First-principles data

Crystal; Space group; Case; Functional; Remark; Result
Rb₂ZnGeSe₄; P4/nbm, #125; -; r²SCAN; -; energy per atom referenced to the I4̄2m atomic arrangement 10.04 meV per atom
PdAl₈; I4/mmm, #139; -; GGA-PBEsol; doubtful; average DOS within approximately ±0.2 eV of the Fermi level 0.411 states/eV per atom
Ag₄NiIn₃; P2/m, #10; (100) biaxial strain, ε∥ = +3%, ε⊥ = 0; r²SCAN; -; "average nearest-neighbour interatomic distance 2.811 angstrom; shortest Ag–X distance (X in the first shell) 2.921 angstrom; maximum first-shell bond length around silver 3.925 angstrom"
C18H8B2N4O4; P-1; at 3 GPa; r²SCAN+D3(BJ); -; "maximum first-shell bond length around hydrogen 1.080 angstrom; volumetric change -14.08 %"
CIN; Pmmn, #59; -; HISS; -; calculated minimum direct band gap 5.480 eV
NdNi₄Sn₂; I4/mcm, #140; -; GGA-PBE; -; "lattice parameter a 7.691 angstrom; lattice parameter c 7.939 angstrom"
TaTi2SiC4; P3m1; -4.5% biaxial strain in the (10-10) plane; r²SCAN; -; "average DOS within approximately ±0.2 eV of the Fermi level 0.244 states/eV per atom; elastic strain energy 54.13 meV per atom; ⟨σ∥⟩ (tension positive) -15.27 GPa"
Ga₂TeSe; P3m1, #156; ordered, space group P3m1, 33% unlike pairs; rev-vdW-DF2; -; E_form -0.42 eV/atom
MnPt₃Ni₁₂; P4/mmm, #123; lattice parameters set to MnCo₃Ni₁₂ values; GGA-PBEsol; -; "average DOS within approximately ±0.4 eV of the Fermi level 1.433 states/eV per atom; spin polarization P close to the Fermi level -23.16 %; largest on-site spin moment 2.718 Bohr magnetons"
xenon (Xe); P6₃/mmc, #194; P = 2 GPa; HSE06+D3; -; me* 0.34 m₀
Pb₂Zr₃O₈; C2/m, #12; (010) biaxial strain, ε∥ = +1.5%, ε⊥ = 0; r²SCAN; -; calculated energy band gap 3.68 eV
Cs₂SnBr₄I₂; I4/mmm, #139; -; GGA-PBEsol; -; E_form -1.33 eV/atom
As₂S₂Se; R3̄m, #166; (0001) biaxial strain, ε∥ = +1.5%, ε⊥ = 0; HSE06+D3; -; "average nearest-neighbour interatomic distance 2.550 angstrom; shortest As–X distance (X in the first shell) 2.494 angstrom; maximum first-shell bond length around arsenic 2.772 angstrom"
HgZn₄S₃Se₂; Imm2, #44; (100) biaxial strain, ε∥ = +2.4%, ε⊥ = 0; HSE; -; calculated energy band gap 1.78 eV
Co₃Ga; Fm3̄m, #225; -; r²SCAN; -; "single-crystal elastic constant C12 153.4 GPa; single-crystal elastic constant C44 128.3 GPa; largest on-site spin moment 2.064 Bohr magnetons; Poisson's ratio (Voigt–Reuss–Hill average) 0.308; isotropic aggregate VP 5.614 km/s; polycrystalline shear wave velocity 2.956 km/s"
CdPb₄Te₅; I4/mmm, #139; -; GGA-PBEsol; doubtful: the gap is so narrow that the bands may be inverted; me* 0.14 m₀
KRbNaHoF₆; P4/nmm, #129; -; B3LYP; -; calculated energy band gap 6.52 eV
SrMoFeP2; I-4m2; spins parallel; r²SCAN; -; net magnetic moment μ 0.50 Bohr magnetons per atom
BaCu2O2; I41/amd; +2% uniaxial strain along [001]; GGA-PBEsol; -; calculated minimum direct band gap 1.449 eV
Bi₃SbS₂Te₄; R3m, #160; (0001) plane strained biaxially by -2.4%; HSE06+D3; -; strain along the (0001) plane normal 2.436 %
ScGaO₃; Pmn2₁, #31; -; r²SCAN; doubtful; hole effective mass mh* harmonically averaged over directions 1.753 m₀
Sc₃RhNi₂Ge₃; Amm2, #38; -; GGA-PBEsol; -; E_form -0.90 eV/atom
K4CdZnSn2; Cm; -; r²SCAN; -; energy measured from that of the C2/m ordering with an unlike-pair fraction of 100% 0.607 meV per atom
HfCr₂N; Cmmm, #65; -; r²SCAN; -; "lattice parameter a 4.359 angstrom; unit-cell parameter b 7.533 angstrom; lattice parameter c 2.981 angstrom; mass per unit volume 10.06 g/cm^3; average nearest-neighbour interatomic distance 2.027 angstrom"